| Crystal | Space group | Method | Excess enthalpy over a mechanical mixture of Fm-3m RbCl and Fm-3m RbI [meV per atom] |
|---|---|---|---|
| Rb4I3Cl | #221 | PET-OMAD-S (machine-learned potential) | 28.82 |